Simulation summary

Q: What does r²SCAN give for Y4Fe3In16 (space group P4/mmm)?
A: The ΔE$_f$ is -0.29 eV atom⁻¹.

Q: What does r²SCAN give for Hg3SnSe2F6 (space group C2/m)?
A: The energy above the convex hull is 0.0 meV atom⁻¹, the cohesive energy E$_c$ is 2.98 eV atom⁻¹, the theoretical density is 7.18 g cm⁻³ and the spin-orbit-corrected formation energy per atom is -1.728 eV atom⁻¹.

Q: What does HSE06 give for LaMgNiFeO$_6$ (space group Pc)?
A: The size of the largest magnetic moment inside any iron atomic sphere is 3.09 μB and the size of the largest magnetic moment inside any nickel atomic sphere is 1.52 μB.

Q: What does r²SCAN give for SrZn11 (space group I41/amd)?
A: The PDOS(E$_F$) of strontium 4d orbitals per eV per atom of Sr is 0.40 and the PDOS(E$_F$) of zinc 3d orbitals per eV per atom of Zn is 0.004.